{"compound": "FeRh₅Al₄(110)", "space_group": "P4/mmm", "method": "r2SCAN meta-GGA", "surface energy [J/m2]": 2.1}
{"compound": "zirconium disulfide (ZrS₂)", "space_group": "R3̄m", "method": "r²SCAN+rVV10", "magnetic moment [μB/atom]": 0.0}
{"compound": "Rb₂ZnSnTe₄", "space_group": "I4̄2m", "method": "HSE06 hybrid DFT", "magnetic moment [μB/atom]": 0.0}
{"compound": "Sc₃AsS₂", "space_group": "Immm", "system": "neutral Vac_Sc, under scandium-rich conditions", "method": "r²SCAN+rVV10", "formation energy [eV]": 1.9}